First-principles data

Compound & Case & Functional & Remark & Result \\
\hline
hydroxylated α-Al2O3(0001) with a bridging OH density of 15.3 nm⁻² & band of the O-H stretch of OH bonded to two Al (the higher in wavenumber of 2 such; 2 modes per cell) at the reacting site before the step O-H* + SiH2Cl2 → O-SiH2Cl* + HCl, 1.4 nm² cell & rev-vdW-DF2 & such values missed their lab check in r2SCAN+rVV10 & intensity-weighted mean harmonic frequency 3732 1/cm \\
Si(001)-(2×1):H surface (termination intact outside the sites involved) & band of the wag of H bonded to B and Si (mixed with the motion of the slab's own bonds; twist of BH2 bonded to two Si; one mode per cell) at the reacting site after the step B2H6(g) → BH3* + BH3(g) (at the two atoms of one dimer (bare Si and bare Si)), 2.4 nm² cell & DFT-PBEsol & the product may have lower forms; less sure, as it couples to atoms that were held & harmonic frequency 429 1/cm \\
(0001)-oriented β-Si3N4 with 6.0 NH2 and 6.0 NH surface species per nm² & band of the scissor of NH2 bonded to Si (6 modes per cell) at the reacting site after the step N-MoF5* + N2H4 → N-MoF4(NHNH2)* + HF (earlier: MoF6 binds at N-H and loses F as HF; one surface proton had also moved), 1.5 nm² cell & DFT-PBEsol & such values missed their lab check in r2SCAN+rVV10; the product may have lower forms & intensity-weighted mean harmonic frequency 1500 1/cm \\
α-cristobalite SiO2(101) surface with 4.9 NH2/nm² & band of the scissor of NH2 bonded to Si (one mode per cell) at the reacting site after the step N-H* + Hf(NEtMe)4 → N-Hf(NEtMe)3* + HNEtMe, 1.6 nm² cell & DFT-PBEsol & such values missed their lab check in r2SCAN+rVV10; one of several forms of this termination; the product may have lower forms & harmonic frequency 1499 1/cm \\